Computed values

1. wurtzite GaN [P63mc, no. 186], oxygen–fluorine complex (O(N)–F(i)), charge +1, spin 1/2, about C1 symmetry, nucleus: N with 4 Ga at 1.93 to 1.96 Å, 2.77 Å from the atom with the most spin: DD-PBE0 on HSE06 geometries (remark: this charge is never the stable one) ¹⁴N Fermi contact hyperfine constant 12.0 MHz, b(¹⁴N) in A∥ = a + 2b 4.13 MHz, ¹⁴N quadrupole coupling constant e²qQ/h 0.21 MHz, net unpaired spin inside the atomic Voronoi polyhedron 0.075 electrons
2. beta-Si3N4 [P63/m], interstitial O next to interstitial O, charge -1, spin 1/2, about C1 symmetry, nucleus: N with 3 Si at 1.68 to 1.73 Å, 2.39 Å from the atom with the most spin: HSE ¹⁴N Fermi contact hyperfine constant 18.9 MHz, b(¹⁴N) in A∥ = a + 2b 3.73 MHz, ¹⁴N quadrupole coupling constant e²qQ/h -1.84 MHz, quadrupole asymmetry parameter 0.70, net unpaired spin inside the atomic Voronoi polyhedron 0.066 electrons, Ns↑ − Ns↓ in the atom's PAW sphere 0.007 electrons
3. diamond cubic Si [Fd-3m], Al on Si's site next to N on Si's site, charge -1, spin 1/2, about Cs symmetry, nucleus: N with 2 Si at 1.79 Å and 1 Al at 1.95 Å, part of the defect, 3.03 Å from the atom with the most spin: r2SCAN on HSE06 geometries (remark: in a test radical the isotropic part was over 25% off the all-electron value) ¹⁴N Fermi contact hyperfine constant 39.6 MHz, b(¹⁴N) in A∥ = a + 2b 2.84 MHz
4. 4H-CSi, arsenic–nitrogen complex (As(Si)–N(C)), 4H polytype, charge +1, spin 1/2, on the hexagonal site of C and the quasi-cubic site of Si, about Cs symmetry, nucleus: N with 3 Si at 1.80 to 1.81 Å, part of the defect, 2.39 Å from the atom with the most spin: DD-PBE0 on HSE06 geometries ¹⁴N Fermi contact hyperfine constant 69.1 MHz, b(¹⁴N) in A∥ = a + 2b 11.8 MHz, ¹⁴N quadrupole coupling constant e²qQ/h -0.89 MHz, net unpaired spin inside the atomic Voronoi polyhedron 0.238 electrons
5. zincblende BN, boron–nitrogen divacancy (V(B)–V(N)), charge +2, spin 1, about C3v symmetry, nucleus: N with 3 B at 1.52 to 1.53 Å, with the most spin, mean of 3 alike: DD-PBE0 on HSE06 geometries ¹⁴N Fermi contact hyperfine constant 26.1 MHz, b(¹⁴N) in A∥ = a + 2b 14.5 MHz, ¹⁴N quadrupole coupling constant e²qQ/h 1.86 MHz, net unpaired spin inside the atomic Voronoi polyhedron 0.541 electrons
6. sinoite (N2OSi2), oxygen divacancy (V(O)–V(O)), charge -1, spin 1/2, about Cs symmetry, nucleus: N with 3 Si at 1.72 to 1.76 Å, 1.76 Å from the atom with the most spin, mean of 2 alike: HSE ¹⁴N Fermi contact hyperfine constant 13.9 MHz, b(¹⁴N) in A∥ = a + 2b 0.83 MHz, ¹⁴N quadrupole coupling constant e²qQ/h -2.18 MHz, quadrupole asymmetry parameter 0.31, net unpaired spin inside the atomic Voronoi polyhedron 0.028 electrons, Ns↑ − Ns↓ in the atom's PAW sphere 0.004 electrons
7. wurtzite AlN [P63mc], interstitial Al, charge +2, spin 1/2, about C3v symmetry, nucleus: N with 5 Al at 1.83 to 2.21 Å, 1.83 Å from the atom with the most spin, mean of 3 alike: DD-PBE0 on HSE06 geometries (remark: this charge is never the stable one) ¹⁴N Fermi contact hyperfine constant 16.7 MHz, b(¹⁴N) in A∥ = a + 2b 1.61 MHz, ¹⁴N quadrupole coupling constant e²qQ/h -0.09 MHz, net unpaired spin inside the atomic Voronoi polyhedron 0.034 electrons
8. α-Al2O3 [R-3c, no. 167], nitrogen–nitrogen complex (N(O)–N(O)), charge +1, spin 1/2, about C1 symmetry, nucleus: N with 1 N at 1.42 Å and 3 Al at 1.93 to 2.05 Å, part of the defect and with the most spin: HSE ¹⁴N Fermi contact hyperfine constant 20.3 MHz, b(¹⁴N) in A∥ = a + 2b 29.1 MHz, ¹⁴N quadrupole coupling constant e²qQ/h -5.16 MHz, quadrupole asymmetry parameter 0.28, net unpaired spin inside the atomic Voronoi polyhedron 0.554 electrons, Ns↑ − Ns↓ in the atom's PAW sphere 0.014 electrons